Formula	Space group	Method	Elastic constant C44 [GPa]	Poisson's ratio (Hill average)	Longitudinal speed of sound in a polycrystal [km/s]	Transverse speed of sound in a polycrystal [km/s]	Elastic Debye temperature [K]
LaFe2Si	R-3m	MACE-MPA-0 (machine-learned potential)	16.17	0.310	4.615	2.420	304.1
SrCaAg2P2	P-3m1	PBEsol	35.05	0.249	4.789	2.767	329.8
Ta-Mo-Pt compound TaMo5Pt2	P-4m2, #115	PET-OMat-S (machine-learned potential)	51.95	0.358	4.993	2.350	312.6
Ir-Cu-Zn compound Ir2CuZn5	I4/mmm, #139	PBEsol	88.23	0.332	4.695	2.356	333.4